First-principles data

Crystal; Space group; Method; Calculated smallest direct gap [eV]
CaMgPb; F-43m; HSE06 hybrid DFT; 0.96